First-principles data

Y3Au3Bi4 [#220] was studied in r²SCAN+rVV10, where its B0 equals 81 GPa.